HSE06 ΔSCF on r2SCAN geometries gives a nearest-neighbor Na_Zn–Hᵢ pair in zinc-blende ZnS in F-43m (charge 0, atom: S with 1 H at 1.35 Å and 3 Zn at 2.40 Å, 1.4 Å from the defect) (remark: such values missed their lab check, which had only other elements) a core-level S 2p binding-energy shift (relative to the perfect crystal) of 1.30 eV.

r2SCAN ΔSCF gives a nearest-neighbor Cl_S–Mo_W pair in 2H-tungsten(IV) sulfide in P6₃/mmc (2H polytype, at the measured lattice, charge +1, atom: S with 2 W at 2.39 Å and 1 Mo at 2.40 Å, 2.4 Å from the defect) (remark: such values missed their lab check, which had only other elements) a core-level S 2p binding-energy shift (relative to the perfect crystal) of 0.46 eV, an initial-state part of the S 2p shift (relative to the perfect crystal) of 0.51 eV and a final-state (screening) part of the S 2p shift (relative to the perfect crystal) of -0.05 eV.

r2SCAN ΔSCF on HSE06+D3(BJ) geometries predicts that an S atom (bonded to 3 Mo at 2.35 to 2.37 Å; 3.1 Å from the defect's centre; 1.5 Å into the monolayer MoS2 from the other interface) at an S vacancy (charge -1; spin moment 1 μB; 1.5 Å into the monolayer MoS2 from the interface) in a stack of amorphous HfO₂ film on a monolayer of MoS₂ (remark: atoms' shifts narrowly missed their lab check; one small model of the interface; the mean of any spin-split line) has a core-level S 2p binding-energy shift (relative to the same atom without the defect) of -0.47 eV.

HSE06 ΔSCF on r2SCAN geometries predicts that a nearest-neighbor S_O–Cuᵢ pair in monoclinic hafnium dioxide in P2₁/c (charge +1, on the O site with 3 Hf at 2.04 to 2.14 Å, atom: S with 1 Cu at 2.20 Å, 5 Hf at 2.41 to 3.16 Å and 5 O at 2.66 to 2.85 Å, part of the defect) (remark: such values missed their lab check, which had only other elements) has a core-level S 2p binding-energy shift (relative to S on O's site at charge 0) of 0.78 eV.

HSE06 ΔSCF on HSE06+D3(BJ) geometries gives an S atom (bonded to 3 Mo at 2.36 to 2.37 Å; 3.2 Å from the defect's centre; 1.5 Å into the monolayer MoS2 from the other interface) at an S vacancy (charge -1; spin moment 1 μB; 1.6 Å into the monolayer MoS2 from the interface) in a stack of amorphous Al₂O₃ film on a monolayer of MoS₂ (remark: atoms' shifts narrowly missed their lab check; one small model of the interface; the mean of any spin-split line) a core-level S 2p binding-energy shift (relative to the mean line inside the monolayer MoS2 without the defect) of -0.51 eV.

HSE06 ΔSCF on r2SCAN geometries gives the Se_S defect in 2H-molybdenum(IV) sulfide (2H polytype, at the measured lattice, charge 0, atom: S with 3 Mo at 2.40 Å, 3.4 Å from the defect) (remark: such values missed their lab check, which had only other elements) a core-level S 2p binding-energy shift (relative to the perfect crystal) of 0.03 eV.

PBEsol ΔSCF on r2SCAN geometries gives S on As's site next to a vacancy of Ga in CuAu-I ordered InGaAs2 in P-4m2 (In and Ga in alternate (001) planes (the real alloy is mostly random), charge -2, atom: S with 1 Ga at 2.35 Å and 2 In at 2.56 Å, part of the defect) (remark: such values missed their lab check, which had only other elements; one k-point can split like atoms by about 0.3 eV) a core-level S 2p binding-energy shift (relative to S on As's site at charge +1) of -1.09 eV.